A neutral P-site vacancy in magnesium metaphosphate (MgP₂O₆) (C2/c, no. 15) (site 8f at 0.2 0.01 0.7, P-rich) was studied in r²SCAN, where its formation energy before relaxation equals 15.98 eV and its ΔM_net equals 1 μ_B.
Within r²SCAN, a neutral N vacancy in Mg3BN3 (P63/mmc) (site 2c at 1/3 2/3 0.25, N-rich) is found to have a formation energy before relaxation of 4.28 eV.
Within r²SCAN, a neutral Ba-site vacancy in Ba-Rh-Pd compound Ba₈RhPd₅ (I-4, no. 82) (site 8g at 0.06 0.19 0.31, Ba-rich) is found to have a formation energy before relaxation of 2.53 eV and a ΔM_net of 0.0 μ_B.
A neutral Cu vacancy in UCu4Al8 (I4/mmm) (Cu-rich) was studied in r²SCAN, where its formation energy before relaxation equals 1.15 eV and its ΔM_net equals 0.0 μ_B.
A neutral Ge-site vacancy in CGT (CrGeTe₃) (R-3, no. 148) (Ge-rich) was studied in r2SCAN+rVV10, where its formation energy before relaxation equals 2.49 eV and its ΔM_net equals -2 μ_B.
Within r²SCAN, a neutral La-site vacancy in lanthanum cobalt germanide LaCoGe₂ (Cmcm, no. 63) (La-rich) is found to have a formation energy before relaxation of 4.95 eV and a ΔM_net of 0.2 μ_B.
Within r²SCAN, a neutral Rh vacancy in Mg8Rh4B (Fd-3m) (Rh-rich) is found to have a formation energy before relaxation of 2.03 eV and a ΔM_net of 0.0 μ_B.
A neutral Nb-site vacancy in pentaniobium trisilicide (Nb₅Si₃) (P6₃/mcm, no. 193) (site 4d at 1/3 2/3 0, Nb-rich) was studied in r²SCAN, where its formation energy before relaxation equals 2.97 eV and its ΔM_net equals 0.0 μ_B.